## polar orthorhombic (Pca21) HfO$_2$ with Y on 3.12% of the cation sites and V on 3.12% of the cation sites, stress-free, single Hf$_{30}$YVO$_{64}$ special quasirandom structure, collective polarization reversal through the Pbcm intermediate with oxygen crossing the cation planes
r2SCAN+rVV10 results
mean anion displacement between the two polarization states, relative to the cations: 0.725 Å
path-averaged Z* per anion: -2.05 e

## amorphous Y2Si2O7, reaction Si-O + HF → Si-F + H-O of one molecule with one Si-O bond, at one 1.58 Å bond picked for a low transition state, with the attacked Si bonded to 4 O, and the leaving O to 1 Si and 2 Y at angles of 99° and 158° to the bond, in the product
r2SCAN+rVV10 results
remark: a learned potential made the glass; other bonds change too; the molecule splits at another bond first; the attacked bond doesn't fully break
interatomic distance from the attacked Si center to the leaving-group O: 1.71 Å
interatomic distance from the attacked Si center to the F of the reacting molecule: 1.73 Å
distance of the transferred hydrogen atom from the molecule's fluorine atom: 2.25 Å
distance between the leaving O and the transferred H: 0.99 Å

## wurtzite aluminium nitride, Cr substitutional on Al (Cr$_{Al}$), 1 × 10^20 defects per cm^3, each with charge -1 and 4 unpaired electrons, no scattering by free carriers, mean over crystal directions
PBEsol (partly with r2SCAN force constants) + T-matrix and Boltzmann transport results
remark: the same calculation in r2SCAN missed its lab check on dopants that give free carriers; the defect's scattering is probably a little low; leaves out scattering by the defect's spin or reorientation; sensitive to a small gap between the defect's levels
κ$_L$ reduction at room temperature: 63 %
additional thermal resistivity at room temperature: 5.5 m K/kW

## isolated neutral Ti–Cs atom pair, lowest electronic state found, head-on collision, vs. center-of-mass energy
scalar-relativistic CCSD(T) results
remark: not checked against measurements
r$_{min}$(E = 3 eV): 2.122 Å
r$_{min}$(E = 10 eV): 1.792 Å
r$_{min}$(E = 100 eV): 1.158 Å
r$_{min}$(E = 300 eV): 0.881 Å
r$_{min}$(E = 1000 eV): 0.616 Å
r$_{min}$(E = 3000 eV): 0.4326 Å

## short-circuited TaC(111)/Al$_{0.75}$Y$_{0.25}$N(0001)/TaC(111) capacitor with a wurtzite film and Ta-terminated electrodes, film thickness 8 cation planes, less abundant cation ordered in zigzag chains, rock-salt-structured TaC strained in-plane to match the film, atomically sharp interfaces, single-domain state
r2SCAN+rVV10 results
remark: not checked against measurements
minor principal strain imposed on the electrode to fit the film (positive in tension): 2.1 %
major principal strain imposed on the electrode to fit the film (positive in tension): 6.2 %

## reaction Hf(CH3)2(Cp)* → Hf(CH3)2* + (Cp)* on Si-terminated HfSi(210) (axes b < c < a)
rev-vdW-DF2 results
remark: DFT didn't follow the whole path
TS Hf···C distance (bond cleavage): 3.40 Å
magnitude of the TS imaginary frequency with the slab atoms held fixed: 67 cm⁻¹
q$_{Bader}$(ads) at the TS: -0.41 e
zero-point energy correction to the forward activation energy: -0.10 eV

## zinc- and germanium-codoped wurtzite GaN, with 25% and 25% of cation sites occupied, respectively, fully relaxed Ga$_{24}$Zn$_{12}$Ge$_{12}$N$_{48}$ supercell, one special quasi-random structure
HSE results
remark: this method missed its lab check
calculated energy band gap (counting any defect levels): 2.0 eV

## Si$_{0.5}$Ge$_{0.5}$(100)-(2×1) with its dimer atoms each bearing one H, etch step F2(g) → 2 F (together on the site's own Si), with the surface's Ge-Si and Si-H parted, and Ge-H formed (the first reaction of F2 near the Si-Ge dimer bond of (*Ge)2(*GeH)SiH), near the site: one Ge atom starts bonded to H at 1.54, Si at 2.40, Si at 2.41, Si at 2.44 Å, 1.22 nm² cell
rev-vdW-DF2//r2SCAN+rVV10 results
remark: not checked against measurements; one random arrangement of the alloy; other bonds change too
E(product) − E(separated reactants): -6.97 eV

## hydroxylated (111) surface of MgO with a bridging OH coverage of 13.1 nm⁻², surface O atom (bonded to H and 3 Mg, and to Ti of the adsorbate; 0.2 Å above the adsorbate-free surface's top heavy atom; one of 2 alike) beside the adsorbed product of the step O-H* + TiCl4 → O-TiCl3* + HCl, surface coverage 1.09 nm⁻²
HSE06 ΔSCF on r2SCAN+rVV10 geometries results
remark: its lab check passed, but had no case like this; the product may have lower forms
E$_B$(O 1s) (adsorbate-free surface E$_{vac}$ = 0, calibrated to one experimental line): 534.36 eV
binding energy offset of the oxygen 1s photoemission peak from the substrate's own peak: 2.28 eV

## wet chemical oxidation of the In-P bond in InP (cluster model InCl$_2$(H$_2$O)-PH$_2$) by aqueous Br$_2$, 3 additional explicit water molecules, 1 M etchant, stepwise oxidation
ωB97M-V/C-PCM//B3LYP-D4 results
remark: this method missed its lab check; no saddle was found, so a constrained structure stands in for it; includes the metal's uptake of water; the metal may hold too few waters
ΔG$_{rel}$ of the first saddle point vs. separated reactants, new P-Br bond with Br-Br breaking, 25 °C: 5.8 kJ mol⁻¹

## amorphous In-Ga-Zn oxide (In:Ga:Zn = 3:1:1), O atom (neighbours Zn at 1.96 Å (which has 4 O), Zn at 2.05 Å (4 O), In at 2.15 Å (6 O), In at 2.21 Å (6 O)), defect-free, quenched sample 5, 1 eV broadening, energy scale calibrated to ZnO's measured peak
r2SCAN with half a core hole results
remark: not checked against measurements; a learned potential made the glass
O K-edge absorption cross section at the 1st of 3 peaks: 0.96 Mb
σ$_{abs}$ at O K-edge peak 2 of 3: 1.03 Mb
O K-edge XANES peak cross-section (peak 3 of 3): 1.01 Mb

## Ti-doped polar orthorhombic Hf$_{0.5}$Zr$_{0.5}$O$_2$ (Pca2₁) with Ti on 12.5% of cation sites, (111) thin film under -2% biaxial strain, one quasirandom Hf$_{14}$Zr$_{14}$Ti$_4$O$_{64}$ supercell
GGA-PBEsol results
remark: not checked against measurements
mean strain-clamped static permittivity, electronic plus ionic: 26.3
out-of-plane static dielectric constant at fixed strain: 28.1
ε$_∞$ (mean): 5.63
ε$_{11}$^S (static, a = long axis): 23.1
clamped static relative permittivity along b: 28.5
static dielectric tensor component ε$_{33}$ at fixed strain, with 3 along the polar axis c: 27.2

## SnO$_2$(110) (rutile), hydroxylated, with 4.7 terminal OH/nm² and 4.7 bridging OH/nm², Sn atom (in C2H8NOSn; bonded to O and N, and to 3 O of the surface) of the adsorbed product of the step (O)2Sn(NMe2)2* + H2O → (O)2Sn(NMe2)(OH)* + HNMe2 (earlier: Sn(NMe2)4 binds at O-H and loses NMe2 as HNMe2, then the grafted group loses NMe2 as HNMe2 to another O-H), surface coverage 0.78 nm⁻²
r2SCAN ΔSCF on r2SCAN+rVV10 geometries results
remark: not checked against measurements; one NMe2 had taken a further hydrogen beforehand, which the equation doesn't show; the product may have lower forms
Sn 3d5/2 binding energy shift with respect to the Sn atom bonded to 4 N in Sn(NMe2)4 vapour: 1.05 eV
initial-state part of the Sn 3d5/2 shift (relative to Sn bonded to 4 N in gaseous Sn(NMe2)4): 1.74 eV
final-state (screening) part of the Sn 3d5/2 shift (relative to Sn bonded to 4 N in gaseous Sn(NMe2)4): -0.69 eV

## AlSb (space group F-43m) doped with 2.7×10²⁰ cm⁻³ C occupying 1.56% of the Sb sublattice, without spin-orbit coupling, r2SCAN+rVV10 cell size and shape kept as before doping, periodically spaced neutral dopants
TASK on r2SCAN geometries results
remark: not checked against measurements
hole–dopant coupling strength (RMS matrix element × cell volume, Δk = 0.44 Å⁻¹, 0.16 eV from the VBM): 12 eV Å³

## the gas-phase reaction Zn(OAc)2 → Zn(OAc) + OAc
CCSD(T)//PBE0-D3(BJ) results
remark: not checked against measurements; the program warned about an electronic state
DH_298 (bond dissociation enthalpy): 455.5 kJ mol⁻¹

## the aqueous cleavage of the Si-H bond of SiH(SiH3)2-H (a cluster model of silicon) by F⁻, 6 further explicit waters, etchant at 1 mol/L, an alternative to the lowest path found, direct path with no adduct
PBE0-D3(BJ)/SMD//B3LYP-D4 results
remark: this method missed its lab check
maximum Gibbs energy rise from the reactants or any minimum to a later transition state at 25 °C: 116.8 kJ mol⁻¹

## (001) BaTiO$_3$/BaSnO$_3$ perovskite SL, 2 and 2 cation planes in turn, stress-free, space group Amm2, pseudocubic axes a ≤ b, single domain at 0 K and fixed strain
GGA-PBEsol results
remark: the same calculation in r2SCAN+rVV10 missed its lab check; its symmetry isn't settled
minimum eigenvalue of the total (electronic + ionic) dielectric tensor: 21.5
intermediate principal value of the static permittivity tensor: 27.9
maximum principal static relative permittivity: 32.3

## antipolar Pbca HfO$_2$ (001) slab in vacuum (6 cation layers), indexing cell 10.0 × 5.2 × 5.0 Å, adsorbates: none, defects per 52 Å² cell: 2 Al_Hf and 1 V_O, dopant location: middle layers
r2SCAN+rVV10 results
remark: not checked against measurements; the doped film is only metastable; the k-mesh can miss a band edge
ionization potential (IP) at the face with the higher vacuum level: 7.09 eV
depth of the valence band maximum below the lower of the two surface vacuum levels: 6.67 eV
electron affinity (E$_{vac}$ − E$_C$), higher-E$_{vac}$ face: 3.46 eV
electron affinity of the surface with the lower vacuum level: 3.04 eV
calculated energy band gap (counting any surface states): 3.6 eV

## silicon vacancy with 4 added hydrogen atoms near the interface of Si$_3$N$_4$ on silicon(001), 1.2 Å from interface 1 on the Si side
TASK results
remark: one site in one model; one charge is only metastable; a nearby site is lower; a lower state of another sort isn't counted; includes a wider rearrangement of the stack; its depth differs with its charge; the same calculation in HSE06 missed its lab check
E(+2/+1) − E$_V$, with E$_V$ of Si: -1.07 eV

## P6_3mc ZnO with a substitutional Ti_Zn concentration of 5.9×10²⁰ cm⁻³ (1.39% of Zn sites), without spin-orbit coupling, periodic arrangement of neutral dopant atoms, undoped bulk r2SCAN cell dimensions
r²SCAN results
remark: not checked against measurements; the Fermi level is uncertain
E$_F$ − E$_C$: 1.188 eV

## beta-gallia, Li–Li complex (Li$_{Ga}$–Li$_{Ga}$), charge -1, spin 1/2, on the Ga site with 4 O at a mean 1.84 Å and the Ga site with 4 O at a mean 1.84 Å, about C2 symmetry, nucleus: Ga with 6 O at 1.92 to 2.11 Å, 4.46 Å from the atom with the most spin, mean of 2 alike
HSE results
remark: the isotropic part lacks core polarization
isotropic hf interaction constant a of ⁶⁹Ga: -1.93 MHz
b(⁶⁹Ga) (axial hf term, A∥ = a + 2b): 0.15 MHz

## ZnSnO$_3$ in the amorphous state, one H2 molecule, lowest-energy interstitial site of one cell, centre 2.42 Å from the nearest pristine host atom, shortest contact with the host H···O 2.18 Å, static configuration
r2SCAN+rVV10 results
remark: a learned potential made the glass; for the intact gas, which may also react with the glass
largest harmonic wavenumber of the guest species with the host immobilized: 4260 cm⁻¹
rigid-host harmonic frequency ω of guest mode 2 (in descending order of frequency): 610 cm⁻¹
3rd largest harmonic wavenumber of the guest species with the host immobilized: 540 cm⁻¹
4th highest guest harmonic frequency in the frozen-host approximation: 530 cm⁻¹
5th highest guest harmonic frequency in the frozen-host approximation: 410 cm⁻¹
6th highest guest harmonic frequency in the frozen-host approximation: 370 cm⁻¹

## ZrO$_2$, tetragonal, S.G. P42/nmc, cation sites 12.5% La and 6.25% W, fully relaxed Zr$_{26}$La$_4$W$_2$O$_{64}$ supercell, one special quasi-random structure
DFT-LDA results
remark: not checked against measurements; the tetragonal cell is distorted, and is tetragonal only on average
calculated energy band gap (counting any defect levels): 3.0 eV

## Zn$_2$SiO$_4$ in the amorphous state, reaction Zn-O + H2 → Zn-H + H-O of one molecule with one Zn-O bond, at one 2.01 Å bond picked for a low product, with the attacked Zn bonded to 5 O, and the leaving O to 1 Si and 2 Zn at angles of 95° and 140° to the bond, in the product
r2SCAN+rVV10 results
remark: a learned potential made the glass; other bonds change too; reducing the cations instead may be far more favourable
attacked-Zn Bader charge: 1.18 e
Bader charge on the leaving O atom: -1.47 e
QTAIM charge of the molecule's attacking H atom: -0.38 e
AIM charge on the hydrogen atom being transferred: 0.67 e